DFT results

Crystal  Symmetry  Method  E_f [eV atom⁻¹]
In2 Pt1  I4/mcm  r2SCAN+SOC  -0.45